[binary-encounter-Bethe (BEB) theory on Hartree-Fock orbitals with an ωB97M-V threshold] gaseous VEtCl3, name: trichloro(ethyl)vanadium (remark: not checked against measurements; Hartree-Fock's electronic state may differ from DFT's): total electron-impact ionization cross section at 70 eV = 17.3 Å², total electron-impact ionization cross section at 100 eV = 16.9 Å², total electron-impact ionization cross section at 200 eV = 13.4 Å², total electron-impact ionization cross section at 500 eV = 7.89 Å², total electron-impact ionization cross section at 1000 eV = 4.79 Å²